Calculated properties

Q: What does r²SCAN give for Ca2MgIr4Ge3 (P-4m2)?
A: The real relative permittivity (n² − k²) at 633 nm is 2.1 and the imaginary part of the relative permittivity at 633 nm is 18.

Task: estimate the r²SCAN result for LaHfCuAs3 (No. 11).
Answer: real relative permittivity (n² − k²) at 633 nm 5.6 and imaginary part of the relative permittivity at 633 nm 12

Q: What does r²SCAN give for W2Mn3Si (No. 194)?
A: The real relative permittivity (n² − k²) at 633 nm is 3.1 and the imaginary part of the relative permittivity at 633 nm is 30.

Task: estimate the r²SCAN result for FeNiRh4Ga2 (P4/mmm).
Answer: real relative permittivity (n² − k²) at 633 nm 3.7 and imaginary part of the relative permittivity at 633 nm 31